| Compound | Symmetry | Case | Theory | Remark | Result |
|---|---|---|---|---|---|
| Al occupying one Zr lattice site in an orthorhombic-phase Hf0.5Zr0.5O2 stack with W(001) contacts on both sides | - | 7.5×10¹³ defects/cm² in orthorhombic Hf0.5Zr0.5O2, on a site with 7 O neighbors, 8.0 Å from the electrode's surface plane at interface 2 | LAK | one site in one model | defect charge state q at the Fermi level of the electrode -1 e; electron transfer to the electrode from the defect (QTAIM/Bader), number of electrons -0.23; aluminum Bader charge 2.60 e |
| N + La system (two neutral atoms in free space) | - | lowest-energy state found, with respect to the isolated atoms | scalar-relativistic r2SCAN | not checked against measurements; r2SCAN's free La atom has a configuration that isn't the lowest in CCSD(T) | two-body interaction energy at 0.8 Å separation 165.3 eV; two-body interaction energy at 0.9 Å separation 100.3 eV; two-body interaction energy at 1 Å separation 57.71 eV; two-body interaction energy at 1.1 Å separation 30.95 eV; two-body interaction energy at 1.2 Å separation 14.69 eV; two-body interaction energy at 1.3 Å separation 5.044 eV |
| an adlayer of MeCp on Ir(211) | - | 1.82 nm² cell | rev-vdW-DF2 | not checked against measurements; a forced packing, past saturation | average formation energy per adsorbate at a coverage of 3.8 nm⁻², relative to gas-phase CH4 and H2 5.00 eV; average formation energy per adsorbate at a coverage of 4.4 nm⁻², relative to gas-phase CH4 and H2 5.77 eV |
| CaSi | Cmcm | 0.2 at.% excess Si | PBEsol + dilute-defect thermodynamics | the same calculation in r2SCAN missed its lab check on diffusion in compounds | effective activation energy for Ca vacancy-mediated diffusion along the a axis at 300 °C (formation + migration) 1.84 eV; effective activation energy for Ca interstitial-mediated diffusion along the a axis at 300 °C (formation + migration) 5.26 eV |
| otherwise clean silicon (001)-(2×1) surface | - | reaction SiHCl* → SiH* + Cl* (decomposition of an adsorbed fragment; the group's Cl moves to a surface Si atom that is two bonds from its site) bridging the two atoms of one dimer (Si and Si), surface supercell of 2.36 nm² | RPBE//r2SCAN+rVV10 | r2SCAN+rVV10 missed its lab check on barriers | barrier height 0.79 eV; reverse activation barrier Ea(rev) 0.64 eV |
| Ca-doped SrTiO3 perovskite (7 Ca replacing Sr per 8 f.u.) | - | single quasirandom supercell, fully relaxed at zero pressure, Pm phase, pseudocubic lattice parameters a ≤ b ≤ c | DFT (PBEsol) | the same calculation in r2SCAN+rVV10 missed its lab check; functionals disagree on how polar it is; the cell is polar, so this may be a frozen ferroelectric's response; omits the quantum motion that keeps real SrTiO3 non-polar | a-axis soft-mode frequency 54 cm⁻¹; soft-mode frequency along the b axis 49 cm⁻¹; soft TO mode frequency for E ∥ c 49 cm⁻¹; soft-mode fraction of the ionic dielectric tensor component ε_ion,aa 0.60; fraction of the b-axis ionic permittivity due to the soft mode 0.89; relative contribution of the soft mode to the lattice dielectric constant along c 0.27 |
| CF3 adsorbed on Rh(211) | - | - | rev-vdW-DF2 | - | sum of net atomic Bader charges over the adsorbate -0.35 e; ΔΦ_ads at an area of 1.07 nm² per adsorbate 0.47 eV; largest harmonic frequency of the adsorbed species 1032 cm⁻¹ |
| OCHNCO adsorbed on Cu(111) | - | - | optB88-vdW//rev-vdW-DF2 | the same calculation in rev-vdW-DF2 missed its lab check on binding energies | adsorption Gibbs free energy ΔG_ads(T, p) at T = 200 °C and p = 10 Pa, harmonic approximation 0.46 eV; adsorption Gibbs free energy ΔG_ads(T, p) at T = 300 °C and p = 10 Pa, harmonic approximation 0.74 eV; adsorption Gibbs free energy ΔG_ads(T, p) at T = 400 °C and p = 10 Pa, harmonic approximation 1.02 eV |
| CH3CCH adsorbed on Al-terminated θ-CuAl2(001) | - | - | r2SCAN+rVV10//rev-vdW-DF2 | the same calculation in rev-vdW-DF2 missed its lab check on binding energies | adsorption Gibbs free energy ΔG_ads(T, p) at T = 200 °C and p = 10 Pa, harmonic approximation -1.18 eV; adsorption Gibbs free energy ΔG_ads(T, p) at T = 300 °C and p = 10 Pa, harmonic approximation -0.92 eV; adsorption Gibbs free energy ΔG_ads(T, p) at T = 400 °C and p = 10 Pa, harmonic approximation -0.67 eV |
| a-Al2O3/a-Si3N4 stack | - | mean line of the regular N atoms inside the amorphous Si3N4 in a stack | PBEsol ΔSCF on HSE06 geometries | one small model of the interface | XPS binding energy of N 1s from the valence-band edge of amorphous Si3N4, with single-line calibration to experiment 396.90 eV |
| SiO2 on Si(001) (model 4) | - | O atom (bonded to 2 Si at 1.62 to 1.66 Å with an angle of 132°; 3.5 Å from the defect's centre; 1.2 Å into the amorphous SiO2 from the interface) at a Si dangling bond (backed by three Si, a model of the Pb1 centre) (charge -1; 0.5 Å into the Si from the interface) in a stack | hybrid DFT (HSE06) | one small model of the interface | q_O (IAO, ground state) -0.91 e |
| amorphous Si3N4 with 4.3×10¹⁴ cm⁻² NH2 and 4.3×10¹⁴ cm⁻² NH | - | reaction [C2H3O2]* + Hf(OtBu)4 → OtBu* + [C2H3O2]Hf(OtBu)3 (Hf(OtBu)4 = tetrakis(tert-butoxo)hafnium) at a full inhibitor layer of acetic acid (bound by AcOH + NH2* → C2H3O2* + NH3; 4.3 per nm²), supercell area of 1.16 nm² | ωB97M-V//r2SCAN+rVV10 | not checked against measurements; a higher saddle may lie on the way; from a constrained structure, not a true saddle; its edge-sharing tetrahedra may be unusually reactive; one patch of a glass that a learned potential made; the slab has a lower form | TS energy relative to separated reactants 1.50 eV |